Calculated properties

Within HSE06 without dispersion (on r2SCAN+rVV10's structures), GaGeSe (R-3m) (scheme: MBD-FI, parts: layers) is found to have a HSE06 exfoliation energy without dispersion correction of -1.4 meV/Å².
Within HSE06 without dispersion (on r2SCAN+D4's structures), HfSe3 (P21/m) (scheme: MBD-FI, parts: layers) is found to have a HSE06 exfoliation energy without dispersion correction of -0.7 meV/Å².
BaBi2O4 (C2/m) (scheme: MBD-FI, parts: layers) was studied in HSE06 without dispersion (on r2SCAN+rVV10's structures), where its HSE06 exfoliation energy without dispersion correction equals 0.7 meV/Å².
Within the tool for HSE06 with many-body dispersion, Si2Se (Cmcm) (scheme: MBD-FI, parts: layers) is found to have a HSE06 exfoliation energy without dispersion correction of -2.7 meV/Å².